Computed values

| crystal | system | functional | remark | mean bond length from Mn to the ligand's carboxyl O [Å] | mean bond length from Mn to water [Å] | number of hydrogen bonds donated to the outer waters | number of hydrogen bonds accepted from the outer waters |
|---|---|---|---|---|---|---|---|
| [Mn(C2H3O2)2(H2O)3]⁰(aq) | octahedral, sextet, ligand bound by 3 carboxyl O; ligand, in any protonation state: acetate | B3LYP-D4/C-PCM with 12 explicit outer waters | a structure keeps a stray imaginary mode | 2.249 | 2.202 | 5 | 6 |